First-principles data

r²SCAN run on Hg2Y3 (space group P4/mmm), pressure: 6 GPa finished: DOS near EF (about ±0.2 eV) = 0.937 states/eV per atom
r²SCAN run on U2NiCdSn2 (space group P-6m2) finished: DOS near EF (about ±0.2 eV) = 0.892 states/eV per atom, electron spin polarization in an energy window around EF = 39.73 %, largest on-site spin moment = 2.832 μB
HSE run on SrCoCuZn (space group R3m), cell parameters taken from SrPdCuZn finished: DOS near EF (about ±0.2 eV) = 0.480 states/eV per atom, electron spin polarization in an energy window around EF = -22.36 %, largest on-site spin moment = 1.993 μB
GAM run on TaW5Mo (space group Fmm2), -4.5% equibiaxial strain in (001) finished: DOS near EF (about ±0.2 eV) = 0.408 states/eV per atom
r2SCAN+rVV10 run on Hf2MoAs6 (space group C222), cell parameters taken from Nb2MoAs6 finished: DOS near EF (about ±0.2 eV) = 0.617 states/eV per atom
DFT-LDA run on TaRu2In (space group Fm-3m), applied [110]–[001] shear of +2.25% (remark: doubtful: the average over energy may be far from the value at the Fermi level itself, and can even change the other way) finished: DOS near EF (about ±0.2 eV) = 0.145 states/eV per atom
DFT-LDA run on MoIr2Co (space group Cmcm), -0.75% equibiaxial strain in (001) finished: DOS near EF (about ±0.2 eV) = 0.866 states/eV per atom
vdW-DF run on ZrPt6Ag (space group P4/mmm), +1.2% biaxial strain in the (001) plane finished: DOS near EF (about ±0.2 eV) = 0.900 states/eV per atom
r²SCAN run on GdCoPb5 (space group P4/mmm), +2% biaxial strain in the (001) plane, other dimensions held finished: DOS near EF (about ±0.2 eV) = 0.545 states/eV per atom, largest on-site spin moment = 7.155 μB, total energy per atom referenced to zero strain = 7.109 meV/atom, ⟨σ∥⟩ (tension positive) = 2.020 GPa
r²SCAN run on Hf6CoSe2 (space group P-62m), +0.8% uniaxial strain along [1-100] finished: DOS near EF (about ±0.2 eV) = 0.484 states/eV per atom, total energy per atom referenced to zero strain = 0.560 meV/atom, uniaxial stress (tension positive) = 1.309 GPa
r²SCAN run on LaZnP (space group P63/mmc) (remark: doubtful) finished: DOS near EF (about ±0.2 eV) = 0.251 states/eV per atom
SCAN+rVV10 run on Ti2TaCu6 (space group P6/mmm), pressure: 4.5 GPa finished: DOS near EF (about ±0.2 eV) = 0.423 states/eV per atom
TASK run on ScBr2I (space group P6_3/mmc) finished: DOS near EF (about ±0.2 eV) = 0.747 states/eV per atom
LAK run on CrPtAl (space group P6_3/mmc) (remark: not the ground state) finished: DOS near EF (about ±0.2 eV) = 0.604 states/eV per atom, electron spin polarization in an energy window around EF = 31.85 %, largest on-site spin moment = 3.430 μB
GGA-PBEsol run on MoPtCo (space group P2_1/m) finished: DOS near EF (about ±0.2 eV) = 0.857 states/eV per atom, electron spin polarization in an energy window around EF = -21.94 %, Voigt–Reuss–Hill shear modulus = 123.5 GPa, Hill-averaged Young's modulus = 323.6 GPa, largest on-site spin moment = 0.644 μB, Poisson's ratio (Hill) = 0.310
r²SCAN run on CdAc2O4 (space group I4/mmm), cell parameters taken from MgAc2O4 finished: DOS near EF (about ±0.2 eV) = 0.059 states/eV per atom
GGA-PBEsol run on HfSi2 (space group P6_222) finished: DOS near EF (about ±0.2 eV) = 0.340 states/eV per atom
MGGAC run on FeCo3Al2 (space group P4/mmm), -0.5% uniaxial strain parallel to [001] finished: DOS near EF (about ±0.2 eV) = 0.237 states/eV per atom, largest on-site spin moment = 3.032 μB
r²SCAN run on Mg2Zr2Pt3 (space group R-3m) finished: DOS near EF (about ±0.2 eV) = 0.455 states/eV per atom
MS-PBEl run on TiZrCoSi2 (space group C2/m) finished: DOS near EF (about ±0.2 eV) = 0.701 states/eV per atom
LAK run on NbAu3Zn2 (space group P4/mmm) finished: DOS near EF (about ±0.2 eV) = 0.382 states/eV per atom
revTPSS run on K2NiF4-type La2NiO4 finished: DOS near EF (about ±0.2 eV) = 0.216 states/eV per atom, electron spin polarization in an energy window around EF = -60.78 %, largest on-site spin moment = 1.356 μB [measured: La2NiO4 (phase not stated): ordered moment = 1.68 μB (for Ni, neutron diffraction)]
GGA-PBEsol run on PtGe3Ni2Si3 (space group Amm2) finished: DOS near EF (about ±0.2 eV) = 0.394 states/eV per atom
MS1 run on ScTaNb (space group P3m1) finished: DOS near EF (about ±0.2 eV) = 1.197 states/eV per atom, mean Fermi velocity ⟨vF⟩ = 3.013 10⁵ m/s
GGA-PBEsol run on W4AlGeC2 (space group P-6m2) finished: DOS near EF (about ±0.2 eV) = 0.560 states/eV per atom, Voigt–Reuss–Hill shear modulus = 98.39 GPa, Hill-averaged Young's modulus = 258.1 GPa, elastic constant C11 = 333.9 GPa, elastic constant C12 = 119.0 GPa, elastic constant C13 = 203.9 GPa
N12 run on ordered Mg0.25Cd0.75Se0.75Te0.25 (space group Pmm2), cell parameters taken from MgPb3Se3Te (remark: doubtful: a control may not isolate what it is meant to, or may not be quite as described) finished: DOS near EF (about ±0.2 eV) = 0.087 states/eV per atom
HSE run on In2CuSn (space group Fm-3m), pressure: 4 GPa finished: DOS near EF (about ±0.2 eV) = 0.452 states/eV per atom
GGA-PBEsol run on ScHfLuTi5 (space group Amm2) finished: DOS near EF (about ±0.2 eV) = 0.893 states/eV per atom
HSE run on Ag8Ga (space group I4/mmm), cell parameters taken from Ag8Pb (remark: doubtful) finished: DOS near EF (about ±0.2 eV) = 0.288 states/eV per atom
GGA-PBEsol run on FeCo2Pt3 (space group Cm) finished: DOS near EF (about ±0.2 eV) = 1.020 states/eV per atom, electron spin polarization in an energy window around EF = -54.79 %, largest on-site spin moment = 2.809 μB
r²SCAN run on MoCr5 (space group Cmmm) finished: DOS near EF (about ±0.2 eV) = 0.605 states/eV per atom
r²SCAN run on CoNiB2 (space group Amm2) finished: DOS near EF (about ±0.2 eV) = 0.481 states/eV per atom, mean Fermi velocity ⟨vF⟩ = 3.537 10⁵ m/s